First-principles data

When Ca2Ir4ZnGa3 [P-4m2] is calculated with r2SCAN meta-GGA, the magnitude of C_Q(Zn) is 0.406 MHz and the Zn NQR frequency ν_NQR (highest line) is 0.122 MHz.